First-principles data

According to DFT (r2SCAN), the AlZnLa3S7 (11-21) surface (P63, no. 173) has a surface energy of 0.67 J/m².
According to DFT (r2SCAN), the CoNbB2 (1 1 0) surface (Pnma, no. 62) has a surface energy of 3.15 J/m².